Computed values

Compound & Symmetry & Case & Method & Calculated smallest direct gap [eV] & Hole mass (harmonic mean over directions) [m_e] \\
\hline
C$_2$H$_4$N$_4$ & P2$_1$/c & at 1.5 GPa & HSEsol & 6.163 & 7.226 \\